The defect pair of silicon and off-center chlorine, each replacing one ruthenium atom, in hexagonal ruthenium metal (space group P63/mmc, #194) (cell with 96 lattice sites, actual separation 3.70 Å, nominal site separation 4.27 Å, 3 bridging host atoms, Cl 3-fold coordinated to Ru) was studied in r2SCAN, where its shortest Cl-Ru distance equals 2.28 Å and its displacement of Cl off the lattice site equals 0.57 Å.